{"formula": "anatase-type O₂Zr", "case": "+3% [001] uniaxial strain, lateral dimensions fixed", "xc": "WC", "energy relative to the unstrained cell [meV/atom]": 8.599, "uniaxial stress, positive in tension [GPa]": 6.385}
{"formula": "spinel Ga₂MgO₄", "sg": "Fd3̄m, cubic", "case": "-2% equibiaxial strain in (001)", "xc": "GFN1-xTB (tight binding)", "energy relative to the unstrained cell [meV/atom]": 2.679, "mean in-plane stress, positive in tension [GPa]": -2.018}
{"formula": "WMoTe4", "sg": "P-6m2", "case": "-1.6% biaxial strain in the (0001) plane", "xc": "LDA", "energy relative to the unstrained cell [meV/atom]": 7.074, "mean in-plane stress, positive in tension [GPa]": -2.894}
{"formula": "BaSrTi2O6", "sg": "P4mm", "case": "-1% biaxial strain in the (110) plane", "xc": "PBEsol", "energy relative to the unstrained cell [meV/atom]": 2.488, "mean in-plane stress, positive in tension [GPa]": -3.150}
{"formula": "ZrSiS", "sg": "P4/nmm", "case": "+1.6% biaxial strain in the (110) plane", "xc": "r²SCAN", "energy relative to the unstrained cell [meV/atom]": 7.540, "mean in-plane stress, positive in tension [GPa]": 4.302}
{"formula": "ordered Si₀.₅Ge₀.₅", "sg": "P2₁/m, monoclinic", "case": "-1.2% equibiaxial strain in (001)", "xc": "Tersoff (force field)", "energy relative to the unstrained cell [meV/atom]": 3.744, "mean in-plane stress, positive in tension [GPa]": -2.384}
{"formula": "Na3As-type Na₃Sb", "case": "+2.4% equibiaxial strain in (112̄0)", "xc": "revPBE", "energy relative to the unstrained cell [meV/atom]": 4.369, "mean in-plane stress, positive in tension [GPa]": 0.841}
{"formula": "AsNb", "sg": "I4₁md, tetragonal", "case": "uniaxial strain ε = +3.6% along [001]", "xc": "SevenNet-l3i5 (machine-learned potential)", "energy relative to the unstrained cell [meV/atom]": 7.755, "uniaxial stress, positive in tension [GPa]": 3.791}